[LAK on r²SCAN geometries] low-density a-InGaZnO4 (ρ = 4.75 g/cm³), In atom (bonded to 5 O at 2.04 to 2.24 Å), defect-free, quenched sample 8 (remark: such values missed their lab check, which had only other elements; a learned potential made the glass): QCC C_Q for In-115 = -99 MHz
[DFT-r2SCAN] amorphous In-Ga-Zn oxide (In:Ga:Zn = 10:1:1), In atom (bonded to 6 O; 3.63 Å from the defect) at an O vacancy (charge 0; the missing O was bonded to 3 In; nearest metals In at 1.8 Å, In at 2.3 Å, In at 2.3 Å, In at 3.1 Å and In at 3.6 Å) (remark: such values missed their lab check, which had only other elements; a learned potential made the glass; it may ionize in a larger cell): QCC C_Q for In-115 = -228 MHz, quadrupole asymmetry parameter η = 0.62
[DFT-r2SCAN] amorphous mixed oxide of indium, gallium and zinc in the atomic proportions 2:1:1, In atom (bonded to 6 O; 3.24 Å from the defect) at an O vacancy holding two H (charge 0; as two H on metals; the missing O was bonded to 1 In, 1 Ga and 1 Zn; nearest metals Zn at 1.5 Å, Ga at 2.0 Å, In at 2.2 Å, Ga at 2.8 Å and Zn at 3.7 Å) (remark: such values missed their lab check, which had only other elements; a learned potential made the glass): QCC C_Q for In-115 = 193 MHz, quadrupole asymmetry parameter η = 0.37
[LAK on r²SCAN geometries] amorphous In-Ga oxide (In:Ga = 3:1), In atom (bonded to 6 O; 3.45 Å from the defect) at interstitial H (charge +1; as a hydroxyl; nearest metals In at 2.4 Å, Ga at 2.6 Å, In at 2.7 Å, In at 2.9 Å and Ga at 3.2 Å) (remark: such values missed their lab check, which had only other elements; a learned potential made the glass): QCC C_Q for In-115 = 153 MHz
[LAK on r²SCAN geometries] In2O3 in the amorphous phase, In atom (bonded to 6 O; 2.66 Å from the defect) (the higher in coupling of 2 such) at an O vacancy holding two H (charge +2; as one H on metal and a hydroxyl; the missing O was bonded to 4 In; nearest metals In at 2.0 Å, In at 2.3 Å, In at 2.4 Å, In at 3.0 Å and In at 3.7 Å) (remark: such values missed their lab check, which had only other elements; a learned potential made the glass): QCC C_Q for In-115 = 217 MHz
[LAK on r²SCAN geometries] amorphous mixed oxide of indium, gallium and zinc in the atomic proportions 3:1:2, In atom (bonded to 6 O; 3.23 Å from the defect) at an O vacancy (charge +2; the missing O was bonded to 1 In and 2 Zn; nearest metals Zn at 2.2 Å, In at 2.6 Å, Zn at 2.9 Å, Zn at 3.2 Å and In at 3.2 Å) (remark: such values missed their lab check, which had only other elements; a learned potential made the glass): QCC C_Q for In-115 = 225 MHz
[LAK on r²SCAN geometries] amorphous In-Ga-Zn oxide (In:Ga:Zn = 4:1:1), In atom (bonded to 6 O; to 7 O without the defect; 3.23 Å from the defect) at interstitial H (charge -1; as a hydroxyl; nearest metals In at 2.3 Å, Zn at 2.4 Å, In at 2.5 Å, Zn at 2.5 Å and In at 2.7 Å) (remark: such values missed their lab check, which had only other elements; a learned potential made the glass; it may ionize in a larger cell; metals trap two of the electrons, and in HSE06 such forms are almost never as stable as charge +1): QCC C_Q for In-115 = 157 MHz
[HSE06 on r²SCAN geometries] amorphous mixed oxide of indium, gallium and zinc in the atomic proportions 2:2:1, In atom (bonded to 6 O; to 5 O without the defect; 2.77 Å from the defect) at interstitial H (charge +1; as a hydroxyl; nearest metals Zn at 2.5 Å, Zn at 2.7 Å, Ga at 2.8 Å, In at 2.8 Å and In at 2.9 Å) (remark: such values missed their lab check, which had only other elements; a learned potential made the glass): QCC C_Q for In-115 = 289 MHz